Relaxed structures from a DFT study of Ni on Ge's site at the perfect screw dislocation in Ge (Fd-3m)

They can include metastable forms and reference structures, such as a clean host or a free molecule. Learned potentials proposed many of the starting structures, and made any amorphous part.

The defect in the dipole's cell (Ge575Ni, charge -2), relaxed in r2SCAN:
576
Lattice="21.2816 -19.7002 2.0054 20.7081 19.7002 -2.014 0 0 16.0607" pbc="T T T"
Ge 30.174 10.248 -0.996
Ge 27.838 9.479 -0.767
Ge 13.868 6.908 -0.665
Ge 13.871 9.366 -0.73
Ge 25.521 6.194 -0.559
Ge 16.189 10.209 -0.585
Ge 23.175 10.286 -0.563
Ge 25.487 13.59 -0.601
Ge 18.554 6.137 -0.49
Ge 20.869 6.983 -0.477
Ge 20.856 9.443 -0.52
Ge 16.182 12.669 -0.545
Ge 23.166 12.748 -0.509
Ge 18.498 13.509 -0.467
Ge 18.589 3.68 -0.345
Ge 18.47 15.968 -0.323
Ge 20.776 16.823 -0.305
Ge 14.191 -0.474 0.046
Ge 16.45 0.378 -0.037
Ge 40.79 0.397 0.021
Ge 20.71 19.279 -0.043
Ge 5.835 0.474 0.088
Ge 30.065 0.526 0.307
Ge 25.734 -3.654 0.373
Ge 14.118 -2.939 0.37
Ge 5.714 2.924 0.373
Ge 36.06 3.61 0.414
Ge 28.037 -2.814 0.529
Ge 33.747 2.734 0.545
Ge 8.047 3.676 0.625
Ge 11.828 -6.297 0.749
Ge 11.838 -3.877 0.667
Ge 8.047 6.157 0.726
Ge 30.457 -6.979 0.864
Ge 31.353 6.957 0.889
Ge 10.361 9.431 0.998
Ge 31.36 9.421 0.958
Ge 9.474 -6.99 1.089
Ge 10.361 6.963 1.083
Ge 32.788 -6.215 1.184
Ge 28.998 6.265 1.219
Ge 12.7 10.201 1.233
Ge 28.991 3.843 1.301
Ge 26.678 10.289 1.293
Ge 7.061 -2.775 1.443
Ge 12.753 2.801 1.4
Ge 15.051 6.109 1.393
Ge 17.361 9.403 1.442
Ge 24.35 9.472 1.427
Ge 26.674 12.758 1.354
Ge 15.007 13.489 1.449
Ge 32.59 -3.794 1.53
Ge 15.072 3.647 1.546
Ge 22.043 6.167 1.538
Ge 17.372 6.944 1.49
Ge 24.359 7.012 1.461
Ge 19.678 10.245 1.487
Ge 19.666 12.704 1.534
Ge 21.98 13.547 1.524
Ge 4.746 -3.641 1.57
Ge 26.708 2.913 1.586
Ge 34.971 -2.986 1.655
Ge 10.754 -0.567 1.673
Ge 19.764 2.856 1.699
Ge 22.071 3.707 1.676
Ge 21.944 16.005 1.672
Ge 26.645 0.453 1.911
Ge 17.543 -0.455 2.033
Ge 34.926 -0.535 1.95
Ge 24.386 -0.399 1.986
Ge 37.253 0.345 2.018
Ge 2.286 0.441 1.994
Ge 12.971 0.371 1.961
Ge 19.845 0.401 1.979
Ge 6.971 -0.339 2.118
Ge 20.03 -16.845 2.285
Ge 22.338 -15.984 2.302
Ge 22.247 -3.696 2.293
Ge 17.599 -2.913 2.273
Ge 24.555 -2.846 2.334
Ge 22.323 -13.523 2.434
Ge 19.961 -7.002 2.433
Ge 22.275 -6.155 2.439
Ge 15.29 -3.757 2.38
Ge 37.235 2.8 2.373
Ge 4.545 3.75 2.386
Ge 17.653 -12.772 2.48
Ge 24.639 -12.674 2.506
Ge 17.65 -10.309 2.529
Ge 24.648 -10.208 2.537
Ge 19.967 -9.462 2.481
Ge 15.303 -6.215 2.522
Ge 29.501 -3.484 2.536
Ge 15.333 -13.619 2.576
Ge 26.995 -6.878 2.596
Ge 10.625 -2.893 2.613
Ge 12.986 -9.503 2.74
Ge 26.966 -9.346 2.67
Ge 12.99 -7.051 2.743
Ge 32.541 3.622 2.681
Ge 29.318 -5.993 2.766
Ge 9.2 3.01 2.759
Ge 32.547 6.093 2.817
Ge 30.167 0.544 2.946
Ge 9.102 0.6 3.046
Ge 30.177 10.259 3.023
Ge 33.972 -7.049 3.222
Ge 8.3 -6.131 3.168
Ge 30.194 2.966 3.216
Ge 11.55 6.121 3.162
Ge 8.314 -3.655 3.286
Ge 11.552 3.649 3.309
Ge 27.85 7.01 3.293
Ge 13.863 9.403 3.292
Ge 27.846 9.472 3.278
Ni 31.595 -2.93 3.383
Ge 13.874 6.938 3.36
Ge 16.19 10.219 3.433
Ge 25.482 13.578 3.402
Ge 18.547 6.131 3.523
Ge 25.525 6.197 3.465
Ge 20.864 6.976 3.534
Ge 20.853 9.436 3.492
Ge 23.172 10.278 3.451
Ge 16.177 12.678 3.468
Ge 23.163 12.739 3.503
Ge 36.269 -3.75 3.614
Ge 3.54 -2.836 3.638
Ge 16.264 2.818 3.613
Ge 25.547 3.739 3.59
Ge 18.493 13.517 3.552
Ge 38.579 -2.915 3.704
Ge 23.242 2.89 3.706
Ge 18.578 3.67 3.666
Ge 18.462 15.978 3.696
Ge 20.769 16.826 3.717
Ge 27.998 -0.344 3.847
Ge 38.522 -0.456 3.958
Ge 3.376 -0.39 3.99
Ge 21.014 -0.422 4.017
Ge 16.31 0.37 3.985
Ge 23.3 0.435 3.985
Ge 40.824 0.4 4.002
Ge 20.688 19.281 3.999
Ge 13.99 -0.49 4.097
Ge 33.835 0.274 4.074
Ge 5.635 0.463 4.069
Ge 23.521 -16.803 4.279
Ge 18.843 -16.041 4.328
Ge 18.772 -3.733 4.297
Ge 21.079 -2.879 4.269
Ge 18.794 -6.191 4.434
Ge 25.805 -3.628 4.39
Ge 14.114 -2.94 4.385
Ge 28.159 -2.795 4.436
Ge 31.653 -0.836 4.384
Ge 5.713 2.929 4.389
Ge 36.032 3.609 4.443
Ge 18.827 -13.577 4.466
Ge 25.815 -13.489 4.515
Ge 21.145 -12.724 4.452
Ge 21.146 -10.261 4.49
Ge 23.465 -9.412 4.528
Ge 16.48 -7.032 4.516
Ge 23.469 -6.949 4.469
Ge 14.163 -12.796 4.632
Ge 16.48 -9.493 4.553
Ge 25.788 -6.095 4.557
Ge 11.78 -3.689 4.644
Ge 33.71 2.733 4.594
Ge 28.136 -12.662 4.685
Ge 14.166 -10.339 4.697
Ge 28.147 -10.198 4.692
Ge 7.992 3.871 4.678
Ge 30.489 -6.906 4.833
Ge 11.782 -6.17 4.75
Ge 8.005 6.294 4.752
Ge 30.472 -9.383 4.937
Ge 31.359 6.941 4.892
Ge 31.357 9.409 4.967
Ge 10.366 9.461 5
Ge 9.468 -6.973 5.114
Ge 32.885 -3.68 5.131
Ge 10.358 6.994 5.083
Ge 32.83 -6.147 5.17
Ge 29.045 6.134 5.249
Ge 12.69 10.258 5.256
Ge 26.66 10.312 5.304
Ge 7.072 -2.815 5.424
Ge 12.763 2.762 5.446
Ge 29.053 3.654 5.35
Ge 15.05 6.092 5.405
Ge 24.344 9.47 5.443
Ge 26.657 12.769 5.372
Ge 17.371 6.938 5.506
Ge 24.351 7.01 5.476
Ge 17.362 9.401 5.455
Ge 19.681 10.243 5.501
Ge 19.671 12.705 5.546
Ge 15.015 13.494 5.475
Ge 21.988 13.551 5.537
Ge 4.753 -3.66 5.57
Ge 26.717 2.912 5.601
Ge 15.081 3.624 5.565
Ge 22.036 6.17 5.551
Ge 35.157 -2.936 5.662
Ge 9.07 0.555 5.687
Ge 19.756 2.857 5.709
Ge 22.063 3.711 5.685
Ge 21.955 16.012 5.684
Ge 26.857 0.462 5.878
Ge 17.539 -0.459 5.995
Ge 35.177 -0.474 5.956
Ge 6.855 -0.384 5.982
Ge 24.533 -0.391 5.996
Ge 19.823 0.401 5.964
Ge 37.429 0.382 6.027
Ge 12.852 0.326 6.125
Ge 2.282 0.437 6.062
Ge 20.041 -16.845 6.292
Ge 22.348 -15.992 6.31
Ge 22.271 -3.686 6.307
Ge 17.591 -2.914 6.276
Ge 24.593 -2.841 6.341
Ge 22.33 -13.531 6.445
Ge 15.286 -3.763 6.398
Ge 37.274 2.823 6.374
Ge 4.54 3.745 6.399
Ge 17.647 -12.769 6.499
Ge 24.646 -12.682 6.52
Ge 17.65 -10.305 6.545
Ge 24.645 -10.222 6.549
Ge 19.97 -9.457 6.498
Ge 19.968 -6.996 6.451
Ge 15.303 -6.221 6.528
Ge 22.287 -6.147 6.453
Ge 15.327 -13.622 6.602
Ge 26.975 -6.928 6.605
Ge 29.329 -3.62 6.616
Ge 9.2 2.882 6.623
Ge 12.979 -9.502 6.723
Ge 26.971 -9.397 6.678
Ge 12.981 -7.041 6.706
Ge 32.501 3.618 6.725
Ge 29.299 -6.093 6.785
Ge 10.625 -3.021 6.777
Ge 32.523 6.095 6.84
Ge 31.716 -0.565 6.983
Ge 30.174 10.247 7.032
Ge 10.723 -0.61 7.06
Ge 8.278 -6.128 7.192
Ge 31.696 -2.994 7.17
Ge 11.527 6.123 7.162
Ge 33.96 -6.97 7.251
Ge 8.274 -3.658 7.335
Ge 11.51 3.646 7.288
Ge 27.838 7.022 7.255
Ge 13.865 9.383 7.284
Ge 27.839 9.474 7.261
Ge 30.192 2.86 7.397
Ge 13.865 6.919 7.357
Ge 16.188 10.21 7.447
Ge 25.486 13.59 7.429
Ge 18.555 6.137 7.54
Ge 25.524 6.19 7.472
Ge 20.857 9.443 7.51
Ge 23.175 10.286 7.468
Ge 16.183 12.67 7.484
Ge 23.165 12.748 7.522
Ge 36.307 -3.753 7.648
Ge 3.561 -2.84 7.645
Ge 16.283 2.822 7.637
Ge 25.542 3.732 7.605
Ge 20.87 6.982 7.552
Ge 18.499 13.511 7.565
Ge 38.599 -2.907 7.748
Ge 23.233 2.889 7.71
Ge 18.589 3.679 7.683
Ge 18.484 15.969 7.72
Ge 20.785 16.824 7.736
Ge 33.848 0.313 7.925
Ge 23.291 0.43 7.945
Ge 38.524 -0.453 8.02
Ge 3.515 -0.391 8.013
Ge 20.988 -0.423 8.002
Ge 27.865 -0.385 8.027
Ge 16.449 0.376 7.991
Ge 40.806 0.406 8.045
Ge 20.712 19.28 7.987
Ge 14.19 -0.475 8.075
Ge 5.834 0.474 8.118
Ge 23.513 -16.803 8.305
Ge 18.868 -16.018 8.335
Ge 18.765 -3.727 8.305
Ge 21.074 -2.879 8.274
Ge 18.786 -6.188 8.447
Ge 25.777 -3.655 8.416
Ge 14.115 -2.94 8.399
Ge 30.079 0.545 8.377
Ge 5.714 2.923 8.403
Ge 36.067 3.623 8.443
Ge 18.843 -13.562 8.476
Ge 25.813 -13.495 8.54
Ge 21.156 -12.717 8.46
Ge 21.151 -10.259 8.502
Ge 23.468 -9.414 8.54
Ge 16.47 -7.033 8.532
Ge 23.465 -6.954 8.486
Ge 28.104 -2.818 8.537
Ge 16.474 -9.494 8.568
Ge 25.787 -6.117 8.572
Ge 33.756 2.748 8.575
Ge 14.145 -12.786 8.65
Ge 14.147 -10.315 8.709
Ge 28.134 -10.198 8.741
Ge 11.836 -3.877 8.696
Ge 8.046 3.676 8.654
Ge 28.126 -12.654 8.753
Ge 11.827 -6.298 8.778
Ge 8.047 6.156 8.754
Ge 30.47 -6.947 8.872
Ge 31.35 6.962 8.916
Ge 30.469 -9.417 8.963
Ge 10.36 9.43 9.025
Ge 31.359 9.424 8.987
Ge 9.473 -6.99 9.118
Ge 10.361 6.962 9.11
Ge 32.787 -6.147 9.241
Ge 32.776 -3.67 9.345
Ge 28.987 3.855 9.336
Ge 28.995 6.274 9.255
Ge 12.699 10.198 9.255
Ge 26.678 10.288 9.32
Ge 12.751 2.801 9.426
Ge 15.049 6.107 9.414
Ge 26.675 12.757 9.382
Ge 7.059 -2.776 9.474
Ge 17.371 6.942 9.519
Ge 24.358 7.011 9.488
Ge 17.36 9.402 9.471
Ge 24.35 9.471 9.457
Ge 19.678 10.244 9.517
Ge 15.011 13.484 9.482
Ge 4.743 -3.642 9.601
Ge 35.109 -2.937 9.647
Ge 26.708 2.916 9.62
Ge 15.071 3.645 9.57
Ge 22.043 6.166 9.568
Ge 19.666 12.704 9.566
Ge 21.98 13.547 9.556
Ge 10.753 -0.568 9.703
Ge 19.763 2.855 9.727
Ge 22.07 3.705 9.703
Ge 21.944 16.005 9.713
Ge 34.99 -0.487 9.946
Ge 26.639 0.451 9.939
Ge 24.379 -0.398 10.018
Ge 2.287 0.439 10.026
Ge 12.97 0.371 9.989
Ge 19.844 0.4 10.004
Ge 37.305 0.371 10.042
Ge 17.543 -0.456 10.06
Ge 6.968 -0.341 10.149
Ge 20.037 -16.839 10.311
Ge 22.343 -15.983 10.33
Ge 22.247 -3.697 10.318
Ge 17.596 -2.914 10.298
Ge 15.288 -3.757 10.408
Ge 24.556 -2.845 10.354
Ge 37.254 2.821 10.398
Ge 4.542 3.743 10.417
Ge 22.323 -13.523 10.462
Ge 17.656 -12.766 10.51
Ge 24.637 -12.68 10.536
Ge 19.969 -9.46 10.51
Ge 19.962 -7 10.462
Ge 22.277 -6.155 10.467
Ge 15.337 -13.61 10.606
Ge 17.652 -10.305 10.558
Ge 24.64 -10.219 10.566
Ge 26.964 -6.912 10.634
Ge 15.302 -6.215 10.55
Ge 10.625 -2.894 10.643
Ge 26.957 -9.371 10.703
Ge 29.316 -3.641 10.696
Ge 32.546 3.634 10.707
Ge 12.985 -9.502 10.768
Ge 12.99 -7.051 10.772
Ge 29.303 -6.115 10.823
Ge 9.198 3.007 10.789
Ge 32.543 6.103 10.846
Ge 30.087 0.59 11.001
Ge 9.1 0.597 11.076
Ge 30.176 10.261 11.053
Ge 33.979 -7.048 11.247
Ge 8.3 -6.131 11.197
Ge 11.548 6.116 11.19
Ge 8.315 -3.656 11.316
Ge 30.192 3.001 11.263
Ge 11.551 3.645 11.337
Ge 27.844 7.019 11.325
Ge 13.866 9.386 11.313
Ge 27.844 9.478 11.309
Ge 31.626 -2.893 11.392
Ge 13.876 6.925 11.382
Ge 25.483 13.577 11.431
Ge 25.522 6.199 11.494
Ge 20.854 9.435 11.521
Ge 16.188 10.214 11.463
Ge 23.172 10.278 11.48
Ge 16.178 12.673 11.503
Ge 23.164 12.738 11.533
Ge 16.263 2.818 11.64
Ge 25.541 3.742 11.62
Ge 18.546 6.129 11.552
Ge 20.863 6.975 11.563
Ge 18.492 13.516 11.583
Ge 36.271 -3.759 11.651
Ge 38.58 -2.915 11.747
Ge 3.54 -2.838 11.675
Ge 23.236 2.892 11.735
Ge 18.576 3.668 11.694
Ge 18.444 15.975 11.744
Ge 20.756 16.824 11.757
Ge 27.955 -0.343 11.905
Ge 38.532 -0.456 11.993
Ge 3.373 -0.393 12.024
Ge 21.004 -0.422 12.044
Ge 16.31 0.371 12.012
Ge 23.287 0.437 12.013
Ge 40.831 0.399 12.037
Ge 20.683 19.278 12.038
Ge 13.99 -0.491 12.125
Ge 33.954 0.357 12.078
Ge 5.632 0.459 12.102
Ge 23.519 -16.807 12.31
Ge 18.765 -3.732 12.322
Ge 21.069 -2.879 12.291
Ge 18.858 -16.03 12.357
Ge 25.747 -3.637 12.433
Ge 14.114 -2.94 12.414
Ge 31.737 -0.583 12.375
Ge 5.709 2.923 12.421
Ge 18.834 -13.569 12.495
Ge 25.808 -13.5 12.547
Ge 21.15 -12.72 12.481
Ge 21.144 -10.259 12.52
Ge 16.478 -7.032 12.546
Ge 23.459 -6.952 12.502
Ge 18.793 -6.191 12.463
Ge 36.062 3.637 12.471
Ge 16.481 -9.491 12.583
Ge 23.463 -9.414 12.559
Ge 25.778 -6.105 12.596
Ge 28.065 -2.782 12.55
Ge 33.743 2.789 12.62
Ge 14.164 -12.792 12.663
Ge 28.129 -12.682 12.718
Ge 14.165 -10.336 12.727
Ge 28.131 -10.224 12.729
Ge 11.781 -3.689 12.673
Ge 7.989 3.861 12.711
Ge 11.783 -6.17 12.78
Ge 8 6.281 12.787
Ge 30.463 -6.978 12.908
Ge 31.356 6.945 12.924
Ge 30.459 -9.439 12.982
Ge 10.362 9.43 13.046
Ge 31.357 9.412 12.998
Ge 9.468 -6.971 13.144
Ge 10.355 6.971 13.12
Ge 32.822 -6.3 13.24
Ge 29.038 6.149 13.284
Ge 12.698 10.194 13.293
Ge 26.659 10.315 13.336
Ge 32.806 -3.882 13.361
Ge 29.045 3.671 13.391
Ge 15.05 6.09 13.436
Ge 26.658 12.771 13.403
Ge 7.074 -2.816 13.455
Ge 12.763 2.762 13.476
Ge 17.371 6.936 13.536
Ge 24.348 7.012 13.506
Ge 17.362 9.398 13.485
Ge 24.343 9.471 13.473
Ge 19.682 10.242 13.53
Ge 15.005 13.481 13.504
Ge 4.757 -3.661 13.603
Ge 26.709 2.922 13.634
Ge 15.081 3.623 13.594
Ge 22.033 6.17 13.582
Ge 19.672 12.703 13.577
Ge 21.988 13.55 13.566
Ge 35.089 -2.953 13.663
Ge 9.071 0.552 13.719
Ge 19.753 2.857 13.739
Ge 22.059 3.712 13.717
Ge 21.957 16.011 13.714
Ge 26.822 0.475 13.927
Ge 17.536 -0.458 14.026
Ge 35.166 -0.488 13.996
Ge 6.855 -0.386 14.013
Ge 24.505 -0.387 14.028
Ge 19.819 0.401 13.994
Ge 2.278 0.433 14.097
Ge 37.426 0.365 14.061
Ge 12.854 0.326 14.154
Ge 20.042 -16.846 14.324
Ge 22.348 -15.995 14.342
Ge 22.24 -3.687 14.334
Ge 17.59 -2.912 14.306
Ge 15.286 -3.762 14.428
Ge 24.547 -2.837 14.378
Ge 37.269 2.811 14.406
Ge 4.535 3.739 14.431
Ge 22.327 -13.535 14.477
Ge 17.656 -12.759 14.529
Ge 19.97 -9.455 14.529
Ge 19.964 -6.995 14.482
Ge 22.279 -6.147 14.486
Ge 15.338 -13.601 14.634
Ge 24.641 -12.69 14.552
Ge 17.653 -10.299 14.576
Ge 24.636 -10.23 14.582
Ge 26.955 -6.945 14.644
Ge 15.303 -6.221 14.559
Ge 26.96 -9.412 14.713
Ge 12.981 -7.04 14.737
Ge 29.267 -3.647 14.69
Ge 9.201 2.877 14.657
Ge 12.979 -9.5 14.754
Ge 29.277 -6.124 14.843
Ge 10.628 -3.022 14.807
Ge 32.505 3.622 14.756
Ge 32.523 6.098 14.87
Ge 31.714 -0.673 15.02
Ge 10.725 -0.612 15.091
Ge 8.279 -6.128 15.223
Ge 11.528 6.115 15.2
Ge 33.979 -7.061 15.3
Ge 31.622 -3.092 15.333
Ge 11.512 3.64 15.323
Ge 27.835 7.029 15.29
Ge 8.277 -3.658 15.366
Ge 30.194 2.851 15.415
Ge 25.538 3.737 15.64
Ge 36.21 -3.765 15.696
Ge 3.563 -2.84 15.674
Ge 16.282 2.825 15.67
Ge 23.229 2.891 15.742
Ge 38.533 -2.92 15.784
Ge 3.517 -0.391 16.045
Ge 20.981 -0.422 16.035
Ge 27.84 -0.394 16.044
Ge 33.832 0.287 15.959
Ge 23.28 0.434 15.985
Ge 38.502 -0.465 16.066
Ge 23.509 -16.808 16.338
Ge 18.76 -3.726 16.338
Ge 21.067 -2.877 16.311
Ge 18.865 -16.027 16.368
Ge 18.839 -13.568 16.508
Ge 21.153 -12.721 16.493
Ge 21.147 -10.262 16.534
Ge 23.458 -6.957 16.518
Ge 18.784 -6.187 16.479
Ge 25.807 -13.503 16.572
Ge 16.474 -9.494 16.6
Ge 23.463 -9.416 16.573
Ge 16.469 -7.033 16.563
Ge 25.775 -6.114 16.607
Ge 14.146 -12.783 16.683
Ge 14.147 -10.314 16.74
Ge 28.118 -12.665 16.786
Ge 28.124 -10.214 16.775
Ge 30.455 -9.438 16.999
